Relaxed structures from a DFT study of PFO adsorbed on Pt(111)

They can include metastable forms and reference structures, such as a clean host or a free molecule. Learned potentials proposed many of the starting structures, and made any amorphous part.

A slab (FOPPt76), relaxed in rev-vdW-DF2 with the first 38 atoms held:
79
Lattice="12.1874 0 0 -6.0937 10.5546 0 0 0 22.5" pbc="T T F"
Pt 0 0 6
Pt 4.811 0.555 6
Pt 9.622 1.111 6
Pt 2.245 1.667 6
Pt 7.056 2.222 6
Pt -0.321 2.777 6
Pt 4.49 3.333 6
Pt 9.301 3.889 6
Pt 1.924 4.444 6
Pt 6.735 5 6
Pt -0.641 5.555 6
Pt 4.169 6.111 6
Pt -3.207 6.666 6
Pt 1.604 7.222 6
Pt 6.414 7.777 6
Pt -0.962 8.333 6
Pt 3.849 8.888 6
Pt -3.528 9.444 6
Pt 1.283 9.999 6
Pt 3.207 0.37 8.283
Pt 8.018 0.926 8.283
Pt 0.641 1.481 8.283
Pt 5.452 2.037 8.283
Pt 10.263 2.592 8.283
Pt 2.886 3.148 8.283
Pt 7.697 3.703 8.283
Pt 0.321 4.259 8.283
Pt 5.132 4.814 8.283
Pt -2.245 5.37 8.283
Pt 2.566 5.925 8.283
Pt 7.377 6.481 8.283
Pt 0 7.036 8.283
Pt 4.811 7.592 8.283
Pt -2.566 8.147 8.283
Pt 2.245 8.703 8.283
Pt -5.132 9.258 8.283
Pt -0.321 9.814 8.283
Pt 4.49 10.369 8.283
Pt 1.596 0.19 10.537
Pt 6.408 0.756 10.533
Pt 11.217 1.3 10.532
Pt 3.849 1.866 10.537
Pt 8.652 2.418 10.539
Pt 1.277 2.971 10.535
Pt -1.289 4.085 10.535
Pt 3.528 4.638 10.535
Pt 0.952 5.75 10.533
Pt 3.206 7.415 10.537
Pt 0.628 8.521 10.532
Pt -1.93 9.636 10.536
Pt 2.884 10.192 10.529
Pt 6.103 3.553 10.576
Pt 8.334 5.197 10.566
Pt 5.786 6.296 10.577
Pt -1.635 6.857 10.576
Pt -4.172 7.954 10.579
Pt 5.468 9.053 10.585
Pt -0.02 0.107 12.847
Pt 4.799 0.578 12.831
Pt 9.605 1.137 12.838
Pt 2.238 1.71 12.832
Pt 7.042 2.202 12.839
Pt -0.319 2.816 12.833
Pt 4.468 3.344 12.837
Pt 9.327 3.869 12.821
Pt 1.925 4.472 12.829
Pt -0.605 5.568 12.841
Pt 4.135 6.139 12.814
Pt 1.585 7.252 12.835
Pt -0.957 8.367 12.84
Pt 3.769 8.948 12.846
Pt -3.533 9.502 12.812
Pt 1.263 10.018 12.826
Pt 6.702 4.928 12.947
Pt -3.118 6.692 12.943
Pt 6.286 7.963 12.886
P 7.578 6.227 14.545
O 6.704 7.4 15.003
F 8.105 5.517 15.851

A slab (FOPPt76), relaxed in rev-vdW-DF2 with the first 38 atoms held:
79
Lattice="12.1874 0 0 -6.0937 10.5546 0 0 0 22.5" pbc="T T F"
Pt 0 0 6
Pt 4.811 0.555 6
Pt 9.622 1.111 6
Pt 2.245 1.667 6
Pt 7.056 2.222 6
Pt -0.321 2.777 6
Pt 4.49 3.333 6
Pt 9.301 3.889 6
Pt 1.924 4.444 6
Pt 6.735 5 6
Pt -0.641 5.555 6
Pt 4.169 6.111 6
Pt -3.207 6.666 6
Pt 1.604 7.222 6
Pt 6.414 7.777 6
Pt -0.962 8.333 6
Pt 3.849 8.888 6
Pt -3.528 9.444 6
Pt 1.283 9.999 6
Pt 3.207 0.37 8.283
Pt 8.018 0.926 8.283
Pt 0.641 1.481 8.283
Pt 5.452 2.037 8.283
Pt 10.263 2.592 8.283
Pt 2.886 3.148 8.283
Pt 7.697 3.703 8.283
Pt 0.321 4.259 8.283
Pt 5.132 4.814 8.283
Pt -2.245 5.37 8.283
Pt 2.566 5.925 8.283
Pt 7.377 6.481 8.283
Pt 0 7.036 8.283
Pt 4.811 7.592 8.283
Pt -2.566 8.147 8.283
Pt 2.245 8.703 8.283
Pt -5.132 9.258 8.283
Pt -0.321 9.814 8.283
Pt 4.49 10.369 8.283
Pt 1.615 0.184 10.534
Pt 11.237 1.298 10.537
Pt 3.869 1.85 10.537
Pt 1.297 2.966 10.53
Pt 3.549 4.628 10.539
Pt 0.978 5.737 10.527
Pt -1.589 6.848 10.538
Pt 3.232 7.401 10.533
Pt -4.158 7.957 10.535
Pt 0.658 8.525 10.534
Pt 5.468 9.063 10.536
Pt -1.907 9.632 10.535
Pt 2.902 10.182 10.535
Pt 6.443 0.765 10.576
Pt 8.66 2.412 10.579
Pt 6.116 3.516 10.566
Pt -1.3 4.07 10.585
Pt 8.341 5.173 10.578
Pt 5.805 6.269 10.576
Pt 0.043 0 12.833
Pt 4.816 0.533 12.838
Pt 9.679 1.093 12.815
Pt 2.281 1.66 12.828
Pt -0.213 2.754 12.845
Pt 4.474 3.332 12.82
Pt 1.965 4.46 12.835
Pt -0.542 5.604 12.844
Pt 4.169 6.145 12.844
Pt -3.159 6.697 12.812
Pt 1.643 7.237 12.828
Pt 6.44 7.808 12.842
Pt -0.92 8.345 12.834
Pt 3.883 8.896 12.835
Pt -3.5 9.446 12.83
Pt 1.321 9.985 12.839
Pt 9.528 3.916 12.884
Pt 6.7 5.082 12.947
Pt 7.042 2.14 12.95
P 7.384 3.673 14.546
O 8.837 3.838 15.008
F 6.503 3.57 15.851
